Neutral interstitial Ag (Ag_i) in rhombohedral Ag2NaSbBr6 [R3, no. 146] (30-atom cell, μ_i = μ_i(pure element)) was studied in DFT-HSE06 (remark: doubtful: it includes the strain energy of another functional's geometry), where its E_f equals 1.75 eV.
Neutral N in an interstitial position (N_i) in tetragonal Al2Mg6Sr [P4/mmm, no. 123] (72-atom cell, μ_i = μ_i(pure element)) was studied in MS-B86bl (remark: doubtful: it includes the strain energy of another functional's geometry), where its E_f equals -0.65 eV.
Within DFT (LDA), a neutral Te-on-Cd antisite (TeCd) (site 5 of 6) in rhombohedral HgCd6Te7 [R3m, no. 160] (42-atom cell, μ_i = μ_i(pure element)) (remark: doubtful: it includes the strain energy of another functional's geometry) is found to have an E_f of 1.94 eV.
Within r2SCAN-L, a neutral H interstitial in TaW3S3Se5 [P3m1] (36-atom cell, from the pure elements) (remark: doubtful: it includes the strain energy of another functional's geometry) is found to have an E_f of -0.70 eV.
Neutral O in an interstitial position (O_i) in tetragonal Al3AgAu4Ca2 [P-4m2, no. 115] (30-atom cell, μ_i = μ_i(pure element)) was studied in DFT-PBEsol, where its E_f equals -3.34 eV.
Within DFT-PBEsol, a neutral Ru-on-Ta antisite (RuTa) (14-fold site) in tetragonal Ru2WTa3 [P4/mmm, no. 123] (24-atom cell, μ_i = μ_i(pure element)) is found to have an E_f of 1.25 eV.
A neutral Nb-on-Rh antisite (NbRh) in cubic RhRuNbSc [F-43m, no. 216] (32-atom cell, μ_i = μ_i(pure element)) was studied in GAM, where its E_f equals 0.91 eV.
Within rVV10, a neutral Se-on-Te antisite (site 1 of 4) in Mo4SSe3Te4 [P1] (24-atom cell, from the pure elements) (remark: doubtful: it relaxed to a cell whose proportions differ from the given one's by over 8%) is found to have an E_f of -0.60 eV.
The neutral Mg vacancy (VMg) (next to 6 Ga and 6 Mg) in rhombohedral GaMg2 [R32, no. 155] (24-atom supercell, Ga-rich conditions) was studied in r2SCAN+D3(BJ)-ATM (remark: doubtful: it includes the strain energy of another functional's geometry), where its E_f equals 0.33 eV.
Within SevenNet-0 (machine-learned potential), the neutral Cd vacancy (VCd) (next to 2 S and 2 Se) in triclinic Cd2Pb2SSe3 [P1, no. 1] (32-atom cell, μ_i = μ_i(pure element)) is found to have an E_f of 2.02 eV.
Within DFT-r2SCAN, a neutral Mg interstitial in Ba2Mg3Al [R-3m] (24-atom cell, from the pure elements) is found to have an E_f of 0.47 eV.
Within SevenNet-l3i5 (machine-learned potential), the neutral Mg vacancy (VMg) (site 2 of 3) in tetragonal ZnCdMg6S8 [P4/mmm, no. 123] (32-atom cell, μ_i = μ_i(pure element)) is found to have an E_f of 4.12 eV.
Within r2SCAN+D3(BJ), a neutral Ga vacancy (site 6 of 6) in Ga6AlPAs6 [R3m] (42-atom cell, from the pure elements) (remark: doubtful) is found to have an E_f of 3.76 eV.
Neutral H in an interstitial position (H_i) in orthorhombic Al3GaPd4La2 [C222, no. 21] (30-atom cell, μ_i = μ_i(pure element)) was studied in r2SCAN+SOC (remark: doubtful: it includes the strain energy of another functional's geometry), where its E_f equals -0.08 eV.
The neutral P vacancy (VP) (site 2 of 2) in rhombohedral Al7P2As3Sb2 [R3m, no. 160] (56-atom cell, μ_i = μ_i(pure element)) was studied in DFT-HSE06 (remark: doubtful: it includes the strain energy of another functional's geometry), where its E_f equals 4.12 eV.
The neutral O vacancy (VO) (4-fold site) in orthorhombic TcSrO3 [Imma, no. 74] (30-atom cell, μ_i = μ_i(pure element)) was studied in OFR2 (remark: doubtful: it includes the strain energy of another functional's geometry), where its E_f equals 4.33 eV.
Within r2SCAN+D3(BJ)+SOC, neutral interstitial Ba (Ba_i) in tetragonal Al4Mg8Ba [I4/mmm, no. 139] (52-atom cell, μ_i = μ_i(pure element)) (remark: doubtful: it includes the strain energy of another functional's geometry) is found to have an E_f of 2.77 eV.
The neutral In vacancy (VIn) in trigonal In6AuSr2 [P-3, no. 147] (27-atom cell, μ_i = μ_i(pure element)) was studied in r2SCAN+SOC (remark: doubtful: it includes the strain energy of another functional's geometry), where its E_f equals 0.85 eV.
Within DFT-HSE06, a neutral V vacancy (site 1 of 2) in Zn2V3MnO8 [C2/m] (28-atom cell, from the pure elements) (remark: doubtful: it includes the strain energy of another functional's geometry) is found to have an E_f of 6.38 eV.
The neutral B vacancy (VB) (site 3 of 5) in orthorhombic LiB6C [Amm2, no. 38] (64-atom cell, μ_i = μ_i(pure element)) was studied in DFT-HSE06 (remark: doubtful: it includes the strain energy of another functional's geometry), where its E_f equals 5.63 eV.
The neutral Sr vacancy (VSr) in tetragonal PtYCa2Sr [P4/mmm, no. 123] (30-atom cell, μ_i = μ_i(pure element)) was studied in DFT-PBEsol, where its E_f equals 1.06 eV.
Neutral interstitial Te (Te_i) in monoclinic Sc2Te3 [C2/m, no. 12] (30-atom supercell, Te-rich conditions) was studied in DFT-PBEsol, where its E_f equals 1.58 eV.
A neutral In-on-Bi antisite (InBi) in monoclinic Bi2InTi5 [C2/c, no. 15] (32-atom cell, μ_i = μ_i(pure element)) was studied in DFT-HSE06 (remark: doubtful: it includes the strain energy of another functional's geometry), where its E_f equals 0.37 eV.
A neutral Hf vacancy in Hf4CuSi [P4/mcc] (24-atom cell, from the pure elements) was studied in DFT-r2SCAN, where its E_f equals 3.45 eV.